A Zn atom (bonded to 4 O; 3.56 Å from the defect) at interstitial H (charge -1; as a hydroxyl; nearest metals Ga at 2.5 Å, Zn at 2.7 Å, In at 3.0 Å, In at 3.2 Å and Zn at 3.6 Å) in amorphous InGaZnO4 (a-InGaZnO4) was studied in r2SCAN (remark: not checked against measurements; a learned potential made the glass; metals trap two of the electrons, and in HSE06 such forms are almost never as stable as charge +1; includes a lasting rearrangement of the glass; without the cell's charged background, about 0.2 eV higher per unit of positive charge; with the core hole its sign may differ), where its initial-state Zn 1s binding-energy shift (relative to its element's mean in the defect-free film) equals 0.27 eV and its initial-state Zn 1s binding-energy shift (relative to the same atom without the defect) equals 0.47 eV.